revTPSS gives ordered Mg2Al1.5Ga0.5S5 in Cm, no. 8 (remark: doubtful: it includes the strain energy of another functional's geometry) an alloy formation enthalpy from the P-3m1 parent compounds Mg2Ga2S5 and Mg2Al2S5 of 0.108 meV/atom.
HSE06+D3(BJ) gives AlGaMg2S5 in C2/m, no. 12 (remark: doubtful: it includes the strain energy of another functional's geometry) an alloy formation enthalpy from the P-3m1 parent compounds Mg2Ga2S5 and Mg2Al2S5 of 0.072 meV/atom.